Compound; Space group; Case; Method; Remark; Result
quartz (SiO₂); P3₂21; germanium–phosphorus complex (GeSi–PSi), charge 0, spin 1/2, about C1 symmetry, nucleus: P with 4 O at 1.49 to 1.55 Å, part of the defect, 3.17 Å from the atom with the most spin; HSE06; this charge is never the stable one; "spin density integrated over the atom's Voronoi cell 0.008 electrons; site-projected net spin of p character (PAW sphere) 0.003 electrons; atomic d spin population ρd (PAW sphere) 0.004 electrons"
wurtzite AlN with 33.3% Lu on the cation sublattice; -; (0001) film at +1% biaxial strain, one quasi-random Al32Lu16N48 cell, uniform polarization reversal through the layered hexagonal structure; HSE06 on r2SCAN+rVV10 geometries; not checked against measurements; ΔEsw (switching barrier) 272.5 meV per formula unit
SnF₃ + Br⁺ + 2e⁻ channel in the electron ionization of gas-phase SnF₃Br; -; -; CCSD(T)//ωB97X-D3(BJ); not checked against measurements; thermochemical threshold at 0 K 14.78 eV
Co at the coincidence-site interface formed by Ru(0001) and WC-structure TaN(0001) with Ta termination; -; one solute atom per 1.01 nm², matched at 16:13 surface cells, rotated by 13.9°, TaN strained by 2.2% and 2.2%; RPBE; "not checked against measurements; an idealized interface, with no sites tried inside the TaN"; solute segregation energy to the lowest-energy site from a substitutional site in bulk Ru (negative if bound) -0.49 eV
Cl substituting for Ni at the NiAl(110)/Si-terminated 3C-SiC(111) coincidence interface; -; most stable site, one solute atom per 1.16 nm², matched at 10:14 surface cells, rotated by 10.9°, SiC strained by 1.4% and -0.6%; r2SCAN; an idealized interface, with no sites tried inside the SiC; "shortest Cl-Si distance from the solute 2.15 Å; shortest Cl-Al distance from the solute 2.26 Å; shortest Cl-Ni distance from the solute 2.39 Å; shortest Cl-C distance from the solute 2.91 Å; Bader charge of solute Cl -1.03 e; atomic magnetic moment of the Cl solute, Hirshfeld partitioning 0.00 Bohr magnetons"
tetragonal P42/nmc HfO₂ with La substituting 18.8% of the cation sites and charge-compensating vacancies on 4.69% of the O sites; -; stress-free, one quasi-random Hf26La6O61 cell; r2SCAN+rVV10; "not checked against measurements; the tetragonal cell is distorted, and is tetragonal only on average"; "smallest of the three pseudocubic lattice parameters 5.162 Å; intermediate pseudocubic lattice parameter 5.179 Å; longest pseudocubic axis 5.228 Å"
AlOF in the amorphous phase; -; ligand transfer F* + SiCl2(CH3)2 → Cl* + SiFCl(CH3)2, which hands Cl to a top Al atom (originally bonded to 4 F and 2 O), 1.39 nm² cell; transition-state theory on r2SCAN+rVV10; "this method missed its lab check on barriers; a higher saddle may lie on the way; one site of one small amorphous model; the barrier may be largely the molecule's release from another site; the starting site has a lower form"; "log10 of the surface reaction rate constant in s⁻¹ at 150 °C, from the adsorbed state -2.6; log10 of the surface reaction rate constant in s⁻¹ at 250 °C, from the adsorbed state 0.3; log10 of the surface reaction rate constant in s⁻¹ at 350 °C, from the adsorbed state 2.2"
amorphous HfO₂/amorphous In₃GaZn₂O₈ heterostructure; -; "Ga atom (bonded to 4 O at 1.82 to 1.86 Å; 6.9 Å into the amorphous In3GaZn2O8 from the interface) in a stack"; r2SCAN ΔSCF on HSE06 geometries; "atoms' shifts narrowly missed their lab check; one small model of the interface"; ΔBE(Ga 2p) vs. the amorphous In₃GaZn₂O₈ interior mean -0.14 eV
amorphous InZnO_x (In/Zn = 2/1); -; "In atom (bonded to 6 O; 3.69 Å from the defect) at an O vacancy (charge 0; the missing O was bonded to 3 In; nearest metals In at 1.4 Å, In at 2.1 Å, In at 2.4 Å, In at 3.3 Å and In at 3.3 Å)"; HSE06 on r2SCAN geometries; "such values missed their lab check, which had only other elements; a learned potential made the glass"; ¹¹⁵In quadrupolar coupling constant C_Q -169 MHz
am-Ni₅₀Ta₅₀; -; without spin; PBEsol on rescaled r2SCAN cells; "not checked against measurements; a learned potential made the glass"; specific mass 14.09 g/cm^3
aqueous-phase ligand substitution [Pt(H₂O)₄]²⁺ + C₅H₇O₂⁻ → [Pt(C₅H₇O₂)(H₂O)₂]⁺ + 2 H₂O; -; ligand, in any protonation state: acetylacetonate; DLPNO-CCSD(T)/CBS//B3LYP-D4 plus ωB97M-V/SMD solvation with no outer waters; "the same calculation in ωB97M-V/SMD missed its lab check; the method's mean absolute error on like measurements is 9.5 log units"; log10 of the complex formation constant at 25 °C 30.1
wurtzite Ga₀.₇₅Sc₀.₂₅N with 16.7% La on the cation sublattice; -; stress-free, one quasi-random Ga28Sc12La8N48 cell; r2SCAN+rVV10; not checked against measurements; "lattice constant a 3.411 Å; cell length c 5.321 Å"